| Compound | System | Method | Remark | Result |
|---|---|---|---|---|
| SiH4* → SiH3* + H* on Mo(110) precovered with 10.7 O/nm² | 1.12 nm² surface supercell | harmonic transition-state theory on rev-vdW-DF2 | this method missed its lab check on clean surfaces' barriers; the layer rearranges into a lower form than its reference; the layer rearranges into a higher form than its reference, and a lower one may exist; an adsorbed state may be short-lived; the layer has a lower arrangement that the search missed | log10 of the backward rate constant in s⁻¹ (300 °C, per site at unit coverages) -0.5 |
| (10-10) facet of LaCl3 | reaction La* + PMe3(g) → La(PMe3)* at a top La atom (originally bonded to 8 Cl), surface unit cell of 1.96 nm² | r²SCAN+rVV10 | not checked against measurements | reaction energy of the ligand's uptake -1.30 eV |